| Compound | Symmetry | Case | experimental value | Method | Remark | Formation energy [eV/atom] |
|---|---|---|---|---|---|---|
| Ga6Pt4La | No. 187 | - | - | HSE06 | - | -0.93 |
| MgHg2S3 | Imm2 | - | - | PET-MAD-S 1.6 (machine-learned potential) | - | -0.70 |
| Ca6LiNa2N3Se3 | No. 12 | - | - | PBEsol | doubtful: it relaxed to a cell whose proportions differ from the given one's by over 8% | -1.15 |
| Ba3Ge4 | No. 71 | - | - | r²SCAN+SOC | doubtful: it includes the strain energy of another functional's geometry | -0.64 |
| Cd2BeMgTe4 | No. 8 | - | - | HSE06 | - | -0.64 |
| Ga2Mo2C | No. 194 | - | - | r2SCAN | - | -0.17 |
| monazite-type BiPO4 | No. 14 | - | formation enthalpy -1173 kJ/mol, or -2.026 eV/atom (monoclinic) | r2SCAN | - | -2.09 |
| Ga2Mn2Se5 | No. 164 | nanosheet, 1 layer | - | r²SCAN+rVV10 | not the ground state | -0.77 |
| Ta2Re2W3 | Cm | - | - | vdW-DF-cx | doubtful: it includes the strain energy of another functional's geometry | -0.12 |
| Cu3TlS2 | No. 12 | - | formation enthalpy -145.8 kJ/mol (298 K, EMF) | MS1 | doubtful: it includes the strain energy of another functional's geometry | -0.15 |
| Al3ReU2 | No. 194 | - | - | PBEsol | - | -0.09 |
| MoTaS3Se | No. 8 | nanosheet, 1 layer | - | r²SCAN+D3(BJ) | - | -0.98 |
| CoTa4Si | No. 124 | - | - | SevenNet-l3i5 (machine-learned potential) | - | -0.40 |
| Co5WTi3Ta3 | No. 44 | - | - | mBEEF | doubtful: it includes the strain energy of another functional's geometry | -0.32 |
| SnNiSc | No. 189 | - | - | r²SCAN+rVV10 | - | -0.69 |
| Ca5Sr4Ba4 | No. 87 | - | - | r²SCAN+D3(BJ)-ATM | doubtful: it includes the strain energy of another functional's geometry | 0.04 |